Calculated properties

CrAl$_{3}$Ca$_{4}$SiBO$_{14}$ (space group P1); r²SCAN+U and HSE06 (remark: signs depend on the cell's orientation); e11 coefficient: -0.12 C/m²; e12 coefficient: -0.17 C/m²; e13 coefficient: -0.19 C/m²; e14 coefficient: -0.12 C/m²; e15 coefficient: -0.20 C/m²; e16 coefficient: 0.03 C/m²
BaSrTi2N4 (space group P4mm); DFT (r2SCAN) (remark: signs depend on the cell's orientation); e15 coefficient: -0.41 C/m²; e31 coefficient: -0.27 C/m²; e33 coefficient: 1.05 C/m²
Ti$_{11}$Ba$_{2}$O$_{24}$ (space group P1); DFT (r2SCAN) (remark: signs depend on the cell's orientation); e21 coefficient: 0.36 C/m²; e22 coefficient: -0.36 C/m²; e23 coefficient: -0.16 C/m²; e24 coefficient: -0.11 C/m²; e25 coefficient: -0.20 C/m²; e26 coefficient: 0.26 C/m²
V$_{2}$Ni$_{2}$SrO$_{8}$ (space group I4$_{1}$cd); r²SCAN+U and HSE06 (remark: signs depend on the cell's orientation); e15 coefficient: -0.24 C/m²; e31 coefficient: -0.25 C/m²; e33 coefficient: -0.76 C/m²
C4H4Li2O6 (space group Cc); r²SCAN+rVV10 and r²SCAN (remark: signs depend on the cell's orientation); e11 coefficient: 0.46 C/m²; e12 coefficient: 0.23 C/m²; e13 coefficient: 0.05 C/m²; e15 coefficient: -0.03 C/m²; e24 coefficient: -0.03 C/m²; e26 coefficient: 0.11 C/m²
LiAsSe2 (space group Cc); DFT (r2SCAN) (remark: signs depend on the cell's orientation); e31 coefficient: 0.08 C/m²; e32 coefficient: -0.05 C/m²; e33 coefficient: -0.39 C/m²; e35 coefficient: -0.15 C/m²
BeHgS$_{2}$ (space group I$\bar{4}$2d); DFT (r2SCAN) (remark: signs depend on the cell's orientation); e14 coefficient: 0.36 C/m²; e36 coefficient: 0.10 C/m²
MnCuSbO$_{6}$ (space group P4$_{2}$nm); r²SCAN+U and HSE06 (remark: signs depend on the cell's orientation); e15 coefficient: 0.07 C/m²; e31 coefficient: 0.01 C/m²; e33 coefficient: -0.02 C/m²
Ga$_{3}$LaCaOS$_{6}$ (space group P2$_{1}$); DFT (r2SCAN) (remark: signs depend on the cell's orientation); e14 coefficient: 0.07 C/m²; e16 coefficient: -0.04 C/m²; e21 coefficient: -0.15 C/m²; e22 coefficient: -0.08 C/m²; e23 coefficient: -0.10 C/m²; e25 coefficient: 0.14 C/m²
V$_{3}$O$_{4}$F$_{2}$ (space group Pmn2$_{1}$); PBEsol+U (remark: signs depend on the cell's orientation); e15 coefficient: -0.26 C/m²; e24 coefficient: -0.12 C/m²; e31 coefficient: 0.29 C/m²; e32 coefficient: 0.05 C/m²; e33 coefficient: -0.10 C/m²
BeMgS$_{2}$ (space group Cm); DFT (r2SCAN) (remark: signs depend on the cell's orientation); e31 coefficient: -0.03 C/m²; e32 coefficient: -0.02 C/m²; e33 coefficient: 0.01 C/m²; e35 coefficient: -0.08 C/m²
Zn$_{2}$PN$_{3}$ (space group Cmc2$_{1}$); DFT (r2SCAN) (remark: signs depend on the cell's orientation); e15 coefficient: -0.32 C/m²; e24 coefficient: -0.16 C/m²; e31 coefficient: -0.27 C/m²; e32 coefficient: -0.25 C/m²; e33 coefficient: 0.96 C/m²
Na3Gd(CO3)3 (space group Ama2); r²SCAN and HSE06 (remark: signs depend on the cell's orientation); e15 coefficient: -0.09 C/m²; e24 coefficient: -0.21 C/m²; e31 coefficient: -0.16 C/m²; e32 coefficient: -0.23 C/m²; e33 coefficient: 0.09 C/m²
CoCuP$_{2}$O$_{7}$ (space group P1); r²SCAN+U and HSE06 (remark: signs depend on the cell's orientation); e31 coefficient: 0.28 C/m²; e32 coefficient: -0.95 C/m²; e33 coefficient: 0.80 C/m²; e34 coefficient: -0.01 C/m²; e35 coefficient: 0.10 C/m²; e36 coefficient: -0.71 C/m²
Zr$_{2}$Se$_{3}$S (space group Pmn2$_{1}$); r²SCAN+rVV10 and r²SCAN (remark: signs depend on the cell's orientation); e15 coefficient: 0.08 C/m²; e24 coefficient: 0.07 C/m²; e31 coefficient: -0.01 C/m²; e32 coefficient: -0.01 C/m²; e33 coefficient: -0.06 C/m²
WCu$_{2}$Te$_{4}$ (space group I$\bar{4}$2m); r²SCAN+rVV10 and r²SCAN (remark: signs depend on the cell's orientation); e14 coefficient: -0.08 C/m²; e36 coefficient: 0.04 C/m²
Cu2Mg(PO4)2 (space group P1); r²SCAN and HSE06 (remark: signs depend on the cell's orientation); e21 coefficient: 0.30 C/m²; e22 coefficient: 0.42 C/m²; e23 coefficient: 0.30 C/m²; e24 coefficient: -0.17 C/m²; e25 coefficient: 0.13 C/m²; e26 coefficient: -0.04 C/m²
GaPO$_{2}$S$_{2}$ (space group C2); DFT (r2SCAN) (remark: signs depend on the cell's orientation); e34 coefficient: -0.09 C/m²; e36 coefficient: -0.08 C/m²
Ta$_{2}$FeS$_{6}$ (space group Cm); r²SCAN+rVV10 and r²SCAN (remark: signs depend on the cell's orientation); e11 coefficient: 0.58 C/m²; e12 coefficient: -0.57 C/m²; e13 coefficient: 0.03 C/m²; e15 coefficient: 0.00 C/m²; e24 coefficient: -0.02 C/m²; e26 coefficient: -0.59 C/m²
CsCaCO$_{3}$F (space group P$\bar{6}$2m); DFT (r2SCAN) (remark: signs depend on the cell's orientation); e11 coefficient: 0.01 C/m²
zinc dihydroxide (space group P2$_{1}$2$_{1}$2$_{1}$); DFT (r2SCAN) (remark: signs depend on the cell's orientation); e14 coefficient: 0.01 C/m²; e25 coefficient: 0.00 C/m²; e36 coefficient: 0.11 C/m²
Cu2InGaTe4 (space group I-4); r²SCAN+rVV10 and r²SCAN (remark: signs depend on the cell's orientation); e14 coefficient: -0.03 C/m²; e15 coefficient: -0.01 C/m²; e31 coefficient: 0.00 C/m²; e36 coefficient: -0.01 C/m²
InSbS (space group Cm); r²SCAN+rVV10 and r²SCAN (remark: signs depend on the cell's orientation); e31 coefficient: -0.14 C/m²; e32 coefficient: -0.53 C/m²; e33 coefficient: -0.74 C/m²; e35 coefficient: -0.15 C/m²
La$_{3}$AsS$_{6}$ (space group Cmc2$_{1}$); r²SCAN+rVV10 and r²SCAN (remark: signs depend on the cell's orientation); e15 coefficient: -0.04 C/m²; e24 coefficient: 0.00 C/m²; e31 coefficient: 0.05 C/m²; e32 coefficient: -0.02 C/m²; e33 coefficient: 0.69 C/m²